[PBEsol] V3B4 [Immm], (100)-oriented surface, 7.4 Å film: avg. NN distance rNN = 1.929 Å, extent of the slab's atomic coordinates along the surface normal = 5.930 Å, shortest nearest-neighbor distance = 1.709 Å
[PBE] MgF2, (100)-oriented film, about 9 Å thick, with H for the outermost F: E_vac − E_CBM = 2.1 eV
[LDA] ordered W0.5Mo0.5Te2 [Pm], bismuth incorporated on the tellurium sublattice (Bi_{Te}) (site 4 of 8), 1 in 16 (remark: doubtful: it includes the strain energy of another functional's geometry): ΔE_sub = 1.0 eV
[PBE] C5Si [P3m1], neutral missing carbon atom (v_{C}) (site 2 of 5), under +0.75% of biaxial strain in the (0001) plane ({111} on the underlying cubic axes), 54-atom cell, Si-rich (remark: doubtful: it includes the strain energy of another functional's geometry): defect formation energy = 0.9 eV
[PBE] ordered Ba0.75Sr0.25Pb [Cm]: electronic DOS in a window of about ±0.4 eV centered on the Fermi energy = 0.501 states/eV per atom, ΔH_mix relative to BaPb (Cmcm) and SrPb (Cmcm) = 4.625 meV per atom
[r2SCAN] L12 YIn3, neutral yttrium-on-indium antisite defect (Y_{In}), 32-atom cell, In-rich (remark: doubtful): defect formation energy = 2.3 eV
[PBEsol] TiMoN [I41md]: formation energy from the elements = -1.0 eV atom⁻¹
[r2SCAN] InSbSe3, neutral missing selenium atom (v_{Se}) (next to 3 Sb) in a sheet, 35-atom cell: out-of-plane distance between the outermost atoms = 6.769 Å, mean outward NN displacement Δr around the defect = -0.168 Å, largest host-atom relaxation distance = 0.253 Å